LDA gives WReS3Se in P3m1 a DOS near E_F (about ±0.4 eV) of 0.516 states/eV per atom and a maximum local spin moment of 0.000 μ_B.